DFT results

## orthorhombic Co$_{2}$Fe$_{5}$ (#69)
DFT (PBE) results
a-axis length: 2.837 Å
b-axis lattice constant: 4.030 Å
lattice parameter c: 28.16 Å

## tetragonal NbTa (#129), point defect Hf$_\text{Ta}$ (next to 4 Nb and 4 Ta), 25% Hf doping
DFT (PBE) results
a-axis length: 3.335 Å
lattice parameter c: 13.42 Å
average bond length at the dopant site (8 nearest neighbors): 2.995 Å
change in average atomic volume: 2.538 %

## monoclinic W$_{5}$Ta (#10)
DFT (LDA) results
a-axis length: 2.737 Å
b-axis lattice constant: 4.466 Å
lattice parameter c: 7.733 Å
ρ: 19.33 g/cm^3
mean nearest-neighbour (NN) spacing: 2.709 Å
β angle of the conventional unit cell: 90.07 °

## tetragonal ZnSnMg$_{2}$O$_{4}$ (#107)
DFT (PBEsol) results
a-axis length: 3.075 Å
lattice parameter c: 19.66 Å
ρ: 5.299 g/cm^3
mean nearest-neighbour (NN) spacing: 2.073 Å
minimum distance between any two atoms: 1.976 Å

## MnP-type platinum silicide, point defect Zn$_\text{Pt}$, 1-in-16 replacement
DFT (PBE) results
a-axis length: 5.643 Å
b-axis lattice constant: 3.640 Å
lattice parameter c: 5.993 Å
average bond length at the dopant site (10 nearest neighbors): 2.685 Å
change in average atomic volume: 0.137 %

## trigonal Cd$_{2}$SSe (#156), point defect As$_\text{S}$ (site 2 of 2), 12.5% As doping
DFT (PBEsol) results
a-axis length: 4.211 Å
lattice parameter c: 13.88 Å
average bond length at the dopant site (4 nearest neighbors): 2.583 Å
change in average atomic volume: 0.625 %

## monoclinic Mo$_{3}$NbAs$_{4}$ (#6), biaxially strained by -1% in the ordered crystal's own (001) plane
DFT (PBEsol) results
a-axis length: 5.927 Å
b-axis lattice constant: 3.344 Å
lattice parameter c: 6.494 Å

## ScGaAl2O6 (R3)
DFT (PBE) results
a-axis length: 5.088 Å
lattice parameter c: 13.53 Å
ρ: 4.347 g/cm^3
mean nearest-neighbour (NN) spacing: 1.937 Å
average bond length from Al to its 6 closest atoms: 1.946 Å